Compound	Space group	System	Theory	Mean lateral strain ε_lat [%]
Mn₃Ta₅	P4/mmm	uniaxially strained by +0.75% along [001]	DFT (r2SCAN)	-0.202
CoRuMo	P6₃/mmc	uniaxially strained by +0.75% along [11̄00]	DFT (r2SCAN)	-0.209